DFT results

[PBE0-D3(BJ) on r2SCAN+rVV10 geometries] amorphous Sc₂O₃ network, one Kr atom, lowest-energy site in one cell, centered 0.8 Å from the nearest atom of the pristine glass, shortest contact Kr–O 2.69 Å (remark: not checked against measurements; a learned potential made the glass; bonds of the glass change): gas insertion energy E_ins (w.r.t. the free gas, negative for binding) = 2.77 eV